DFT results

We ran r2SCAN+rVV10 on the reaction Si2H6(g) + H* → Si2H5* + H2(g) (exchange with a surface group; the molecule's Si atom gives one of its own H atoms to the leaving group, and takes the surface's) at a surface Si atom on hydrogen-passivated silicon (001) surface with 2×1 periodicity (2.36 nm² simulation cell) and found that its Si-Si bond length of the newly formed bond in the product is 2.35 Å and its interatomic distance of the newly created Si-H bond in the reaction product is 1.49 Å.